Simulation summary

ordered PbSe0.5Te0.5(11-20) surface in R-3m, No. 166, film 6.8 angstroms in thickness | RPBE (remark: doubtful: it includes the strain energy of another functional's geometry) | surface energy: 0.42 J/m²
TaW(010) surface in Cmme, No. 67, film 11.5 angstroms in thickness | LDA | density of states within about 0.2 eV of the Fermi level: 0.809 states/eV per atom
Zn2STe in P3m1, (11-20) surface, 8.1 Å film | GGA-PBEsol | electron affinity: 3.51 eV
SnSe2 in P6222, (10-11) surface, 10.1 Å film | PBE+D3 (remark: doubtful: it includes the strain energy of another functional's geometry) | surface energy: 0.03 J/m²
cesium hexafluoroniobate(11-20) surface in R-3, No. 148, film 8.0 angstroms in thickness | rSCAN | ionization energy: 10.15 eV
B1 barium sulphide | GGA-PBEsol | lattice constant a: 6.362 Å; vs experimental value: a = 6.37 Å (face-centered cubic)
GeSb2Se4, neutral germanium-on-antimony antisite (site 2 of 2) in a sheet, 28-atom host supercell | LDA (remark: doubtful) | net spin moment of the cell: 0.000 μB | largest spin moment on one atom: 0.000 μB
Ni3Fe in I4/mmm, No. 139, platinum at the iron position, 1 out of 8 | GGA-PBE | substitution energy: 0.04 eV
Co2NiRuSi8 in Pmm2, No. 25 | r²SCAN | formation energy: -0.38 eV per atom
YHg in Pm-3m, (110) surface, 10.4 Å film | r²SCAN | density of states within about 0.2 eV of the Fermi level: 1.060 states/eV per atom
Pt2PdNiSi4 in Pm | GGA-PBEsol | formation energy: -0.67 eV per atom
titania(010) surface in Pnma, No. 62, film 7.5 angstroms in thickness | GGA-PBE | surface energy: 0.35 J/m²; vs experimental value: TiO2 (rutile, P42/mnm): mean surface energy 2.2 J/m² (calorimetry)